Calculated properties

Within PET-MAD-S 1.6 (machine-learned potential), In2GaP3 [Imm2] is found to have a ΔEf of -0.41 eV/atom.
Within rSCAN, In2GaAs3 [Cm] (Cm order) (remark: doubtful: it includes the strain energy of another functional's geometry) is found to have a ΔEf of -0.39 eV/atom.
Ga2SbAs [P3m1] (P3m1-type order, 12% pairs of dissimilar atoms) was studied in DFT-r2SCAN (remark: doubtful: it includes the strain energy of another functional's geometry), where its ΔEf equals -0.30 eV/atom.
Within DFT (LDA), W2Ta2SSe7 [P3m1] is found to have a ΔEf of -0.76 eV/atom.
Na2CdSnS4 [I-42m] was studied in MACE-MPA-0 (machine-learned potential), where its ΔEf equals -0.74 eV/atom.
Within DFT-PBE, Zr2HfCN2 [P3m1] is found to have a ΔEf of -1.53 eV/atom.
Within DFT-PBE, Sn6Ge5Si [Cm] is found to have a ΔEf of 0.06 eV/atom.
Ca4Au2PbBi [R-3m] was studied in DFT-PBE, where its ΔEf equals -0.75 eV/atom.
Ba4ZnCdSn2 [R-3m] was studied in DFT-PBE, where its ΔEf equals -0.51 eV/atom.
Pb3Si5 [Cm] was studied in r2SCAN+rVV10 (remark: doubtful: it includes the strain energy of another functional's geometry), where its ΔEf equals 0.31 eV/atom.
SiMoN2 [P3m1] was studied in PET-OMat-S (machine-learned potential), where its ΔEf equals -0.62 eV/atom.
Within SevenNet-0 (machine-learned potential), Li2TaSbO6 [R-3] is found to have a ΔEf of -2.21 eV/atom.
Within DFT-PBE, WCrSiN [Pmm2] is found to have a ΔEf of -0.14 eV/atom.
Within DFT-PBEsol, ZrWMo2N4 [P2/m] is found to have a ΔEf of -0.84 eV/atom.
NaGdSi2O6 [P-1] was studied in PBE+U, where its ΔEf equals -3.31 eV/atom.
TaRe [Cmmm] was studied in MACE-MPA-0 (machine-learned potential), where its ΔEf equals -0.20 eV/atom.
Within DFT-PBE, SnZrSe3 [R3m] (remark: doubtful: it includes the strain energy of another functional's geometry) is found to have a ΔEf of -0.81 eV/atom.
TaNb3P4 [C2/m] was studied in DFT-PBE (remark: doubtful: it includes the strain energy of another functional's geometry), where its ΔEf equals -0.62 eV/atom.
Within PW91, YGaAlN3 [Cm] (Cm-type order, 29% pairs of dissimilar atoms) (remark: doubtful: it includes the strain energy of another functional's geometry) is found to have a ΔEf of -1.31 eV/atom.
InGa4P2Sb3 [R3m] was studied in revPBE+D3(BJ), where its ΔEf equals -0.14 eV/atom.
In2Ga2As3F3 [R3] was studied in PET-MAD-S 1.6 (machine-learned potential), where its ΔEf equals -0.97 eV/atom.
Pd4SiGe3 [Pm] was studied in PET-OMat-S (machine-learned potential), where its ΔEf equals -0.46 eV/atom.
GeSiO4 [F-43m] was studied in DFT-PBE, where its ΔEf equals -2.12 eV/atom.
Ga2BP3 [P3m1] was studied in DFT-PBEsol, where its ΔEf equals -0.19 eV/atom.